Calculated properties

At the r2SCAN level, Cs3NbO2(O2)2 (C2) shows a volume of 22.1 Å³ per atom. According to r2SCAN+rVV10, orthorhombic K<sub>2</sub>NaYBi<sub>2</sub> (Ibam, #72) has a volume of 38.3 Å³ per atom. According to HSE06, hexagonal SbPoCl (P6<sub>3</sub>mc, #186) has a theoretical band gap of 0.78 eV. At the r2SCAN+rVV10 level, orthorhombic CaCdSb<sub>2</sub> (Imm2, #44) shows a net moment of 0.00 μB per atom.